Calculated properties

[HSE06] ZnSb2 [I-42d]: calculated Eg^dir = 1.02 eV
[HSE06] Tl2Pb4Mg3Ge4S16 [I-42d]: calculated Eg^dir = 3.12 eV, density = 4.90 g/cm³, E_hull (compound itself excluded from the hull) = 27 meV atom⁻¹
[r2SCAN+U] AgCuF4 [P-1]: calculated Eg^dir = 1.10 eV
[HSE06] CsTa3O8 [Cmcm]: calculated Eg^dir = 4.90 eV, calculated Eg (with SOC) = 4.77 eV, density = 6.74 g/cm³, E_hull (compound itself excluded from the hull) = 18 meV atom⁻¹
[HSE06] actinium oxide iodide (AcOI) [P4/nmm]: calculated Eg^dir = 4.81 eV, calculated Eg (with SOC) = 4.42 eV
[r2SCAN+U] Ni2In2O7 [Fd-3m]: calculated Eg^dir = 1.43 eV, calculated Eg (with SOC) = 1.34 eV
[HSE06] Li3GeSb3Te7 [R3]: calculated Eg^dir = 1.21 eV
[HSE06] TlLaS2 [R-3m]: calculated Eg^dir = 3.20 eV
[HSE06] zirconium triselenide (ZrSe3) [P21/m]: calculated Eg^dir = 1.38 eV
[HSE06] SrCa2Sn3N6 [P-3m1]: calculated Eg^dir = 2.64 eV
[HSE06] Pr2HfAs2F4 [P-3m1] (remark: 4f levels left out): calculated Eg^dir = 1.34 eV
[HSE06] calcium chloride iodide (CaICl) [C2/m]: calculated Eg^dir = 5.25 eV, calculated Eg (with SOC) = 4.97 eV